Calculated properties

Compound, Symmetry, Case, Theory, Remark, Result, expt.
hexagonal ordered RbGaSi0.5Ge0.5, "P-6m2, No. 187", "under biaxial strain of +3% in the (0001) plane, other dimensions fixed", DFT-PBEsol, without LO-TO splitting, top zone-centre optical mode 300 cm^-1, -
monoclinic ordered SrBr0.75Cl1.25, "Pm, No. 6", -, DFT-HSE06, -, theoretical smallest direct gap 6.174 eV, -
NiAs-type BaO, "P6_3/mmc, No. 194", "+2.4% uniaxial deformation along [1-100], cell otherwise fixed", B3LYP, -, theoretical smallest direct gap 4.243 eV; strain energy 3.946 meV atom⁻¹; uniaxial normal stress (compression negative) 2.423 GPa, "unstrained BaO (NaCl type, Fm-3m): smallest direct gap = 3.98 eV (single crystal, 2 K, direct gap at X point)"
orthorhombic praseodymium cobalt copper boride Pr2Co3CuB4, "C222, No. 21", -, r2SCAN+SOC, -, average DOS within approximately ±0.2 eV of the Fermi level 0.554 states/eV per atom; maximum spin magnetic moment on a single atom 1.902 μB; maximum magnitude of the site-projected orbital moment 0.427 μB, -